DFT results

According to r²SCAN, the Sr-Sc-Ag compound SrScAg2 (P4/mmm, No. 123) (remark: doubtful: the average over energy may be far from the value at the Fermi level itself, and can even change the other way) has a density of states within about 0.2 eV of the Fermi level of 0.798 states/eV per atom.

At the TM level, WTaTe4 (R3m) shows a density of states within about 0.2 eV of the Fermi level of 0.514 states/eV per atom.

According to AM05, the Rh-Sn compound RhSn2 (I4/mcm, No. 140) (+1% biaxial strain in the (001) plane) has a density of states within about 0.2 eV of the Fermi level of 0.394 states/eV per atom, an energy relative to the unstrained cell of 2.649 meV/atom and a mean in-plane stress, positive in tension of 2.410 GPa.

At the r²SCAN+rVV10 level, the Ag-Zn-Ga compound AgZn2Ga (R3m, No. 160) (+1.12% shear strain between [1-100] and [11-20]) shows a density of states within about 0.2 eV of the Fermi level of 0.263 states/eV per atom and a mean Fermi velocity of 10.36 10⁵ m/s.

According to DFT-LDA, SrNiGeN (P4/nmm, No. 129) (remark: doubtful) has a density of states within about 0.2 eV of the Fermi level of 0.302 states/eV per atom.

According to r²SCAN+SOC, SrCu2Si (P63/mmc) has a density of states within about 0.2 eV of the Fermi level of 0.325 states/eV per atom.

At the HSE level, the Rh-Ir compound Rh3Ir (Pm-3m, No. 221) (-3% uniaxial strain along [001]) shows a density of states within about 0.2 eV of the Fermi level of 0.879 states/eV per atom, a mean Fermi velocity of 6.521 10⁵ m/s, an energy relative to the unstrained cell of 15.46 meV/atom and a uniaxial stress, positive in tension of -11.90 GPa.

According to MS-B86bl, Lu2N (lutetium nitride) (P-3m1, No. 164) (on the lattice of Y2N) has a density of states within about 0.2 eV of the Fermi level of 0.942 states/eV per atom and a mean Fermi velocity of 2.957 10⁵ m/s.